We ran r2SCAN on MgP4O11 (#14) and found that its strongest infrared line is 927 cm-1, its strongest infrared line's intensity is 1916 km/mol, its total infrared intensity is 11391 km/mol and its highest polar longitudinal frequency is 1424 cm-1.
We ran r2SCAN on tetragonal LaNbO4 and found that its strongest infrared line is 646 cm-1, its strongest infrared line's intensity is 3299 km/mol, its total infrared intensity is 6523 km/mol and its highest polar longitudinal frequency is 822 cm-1.
We ran r2SCAN+rVV10 and r2SCAN on Al(OH)2Cl·2H2O (#15) and found that its strongest infrared line is 3484 cm-1, its strongest infrared line's intensity is 2444 km/mol, its total infrared intensity is 10113 km/mol and its highest polar longitudinal frequency is 3758 cm-1.
We ran r2SCAN on Y2Cr3O12 (#70) and found that its strongest infrared line is 870 cm-1, its strongest infrared line's intensity is 2599 km/mol, its total infrared intensity is 13450 km/mol and its highest polar longitudinal frequency is 1041 cm-1.
When Au2O3 (#43) is calculated with r2SCAN, the strongest infrared line is 618 cm-1, the strongest infrared line's intensity is 547 km/mol, the total infrared intensity is 1434 km/mol and the highest polar longitudinal frequency is 657 cm-1.
When AuPS2 (Pm) is calculated with r2SCAN+rVV10 and r2SCAN, the strongest infrared line is 329 cm-1, the strongest infrared line's intensity is 500 km/mol, the total infrared intensity is 1071 km/mol and the highest polar longitudinal frequency is 613 cm-1.
When Cs2Zn3S4 (Ibam) is calculated with r2SCAN+rVV10 and r2SCAN, the strongest infrared line is 200 cm-1, the strongest infrared line's intensity is 465 km/mol, the total infrared intensity is 2144 km/mol and the highest polar longitudinal frequency is 330 cm-1.
When CuZnP4O12 (#15) is calculated with r2SCAN and HSE06, the strongest infrared line is 1021 cm-1, the strongest infrared line's intensity is 2314 km/mol, the total infrared intensity is 13100 km/mol and the highest polar longitudinal frequency is 1369 cm-1.
We ran r2SCAN on YScO2Se (P21/m) and found that its strongest infrared line is 382 cm-1, its strongest infrared line's intensity is 1444 km/mol, its total infrared intensity is 4466 km/mol and its highest polar longitudinal frequency is 619 cm-1.
When Al2SeS2 (#109) is calculated with r2SCAN+rVV10 and r2SCAN, the strongest infrared line is 370 cm-1, the strongest infrared line's intensity is 1083 km/mol, the total infrared intensity is 1954 km/mol and the highest polar longitudinal frequency is 528 cm-1.
We ran r2SCAN on ZnAl2Se3S (#1) and found that its strongest infrared line is 332 cm-1, its strongest infrared line's intensity is 506 km/mol, its total infrared intensity is 2354 km/mol and its highest polar longitudinal frequency is 458 cm-1.
When cubic Gd2Ge2O7 is calculated with r2SCAN and HSE06, the strongest infrared line is 378 cm-1, the strongest infrared line's intensity is 5938 km/mol, the total infrared intensity is 9368 km/mol and the highest polar longitudinal frequency is 688 cm-1.